First-principles data

When AlSiP in R3m is calculated with r2SCAN, the average LO phonon energy is 58 meV.